r2SCAN with spin–orbit coupling run on Er2Mo2C3 (C2/m), mobile electrons (remark: The undoped crystal's own electrons and holes change the coefficient by 10 μV/K or more up to 10²⁰ per cm³ at 300 K, up to 10²¹ at 600 K and up to 10²¹ at 900 K, and the second set's often at heavier doping and lower temperature too. Those values hang on the overlap, and on giving electrons and holes the same relaxation time. r2SCAN can close a real gap) finished: thermopower S with 1e+18 carriers/cm³ at room temperature = -10 uV/K, thermopower S with 1e+19 carriers/cm³ at room temperature = -10 uV/K, thermopower S with 1e+20 carriers/cm³ at room temperature = -11 uV/K, thermopower S with 1e+21 carriers/cm³ at room temperature = -12 uV/K
HSE06 with spin–orbit coupling run on CsYZnSe3 (Cmcm), holes finished: thermopower S with 1e+18 carriers/cm³ at room temperature = 475 uV/K, thermopower S with 1e+19 carriers/cm³ at room temperature = 283 uV/K, thermopower S with 1e+20 carriers/cm³ at room temperature = 125 uV/K, thermopower S with 1e+21 carriers/cm³ at room temperature = 30 uV/K